How well do first-principles methods describe CrB-type TaB?

Density. Calculations give 14.26 g/cm³ with r²SCAN+rVV10, 14.18 g/cm³ with DFT-r2SCAN, 14.34 g/cm³ with DFT-PBEsol and 14.02 g/cm³ with DFT-PBE. Measurements give 14.2 g/cm³ (orthorhombic, 298 K), 14.29 g/cm³ (CrB type, X-ray) and 14190 kg/m³, or 14.19 g/cm³ (CrB type).